r²SCAN ΔSCF on r²SCAN+rVV10 geometries gives a surface Si atom (bonded to 3 O, and to C of the adsorbate; 1.3 Å below the adsorbate-free surface's top heavy atom) beside reacted CO (inserted into a surface Si-O bond) on dried non-crystalline SiO₂ with strained, surface-exposed Si and free OH at an areal density of 1.4 nm⁻² (areal coverage of 0.69 per square nanometer) (remark: its lab check passed, but had no case like this; one small patch, and a learned potential made the glass; the surface is metastable, as it has a lower form; other products may be lower) a core-level Si 2p3/2 binding energy (from the vacuum level of the adsorbate-free surface, calibrated to one measured line) of 108.82 eV, a core-level Si 2p3/2 binding-energy shift (relative to the substrate's own line) of 0.01 eV, an initial-state part of the Si 2p3/2 shift (relative to the substrate's own line) of 0.20 eV and a final-state (screening) part of the Si 2p3/2 shift (relative to the substrate's own line) of -0.19 eV.
r²SCAN ΔSCF on r²SCAN+rVV10 geometries gives a surface Si atom (bonded to 3 Si, and to O of the adsorbate; 1.5 Å below the adsorbate-free surface's top heavy atom) beside reacted acetone (turned into C3H7O (with H from the slab, on Si)) on OH- and H-passivated Si(100)-2×1 (one of each per dimer, OH lining one side of the row and H the other) (areal coverage of 0.85 per square nanometer) (remark: other products may be lower) a core-level Si 2p3/2 binding energy (from the vacuum level of the adsorbate-free surface, calibrated to one measured line) of 104.31 eV, a core-level Si 2p3/2 binding-energy shift (relative to the substrate's own line) of 0.74 eV, an initial-state part of the Si 2p3/2 shift (relative to the substrate's own line) of 0.38 eV and a final-state (screening) part of the Si 2p3/2 shift (relative to the substrate's own line) of 0.36 eV.